At the HSE06 level, the nitrogen dangling bond with two N–Si back bonds near the interface between SiO2 and Si3N4 (4.9 Å into the amorphous Si3N4 from interface 1, total charge +1, reaction: N-H → bare N + H on a nearby anion) (remark: one path at one site in one model; may include a change elsewhere in the stack; the products have a lower arrangement; not checked against measurements) shows an energy of the final state relative to the neutral passivated site alone and a hole at the valence edge of amorphous Si3N4 of 1.36 eV.